DFT results

GeSiC₂ (space group P4̄m2, #115) was studied in DFT-PBEsol, where its mean atomic volume equals 11.1 A^3/atom.
Within DFT-PBEsol, LaZnSi (space group Imma, #74) is found to have a compression modulus of 82 GPa.
Ni₃PdGa₈ (space group Pm3̄m, #221) was studied in MS-PBEl, where its ΔEf equals -0.39 eV atom⁻¹.
InGaAl4N3P3 (space group Cm) was studied in TPSS (remark: doubtful: it includes the strain energy of another functional's geometry), where its ΔEf equals -0.61 eV atom⁻¹.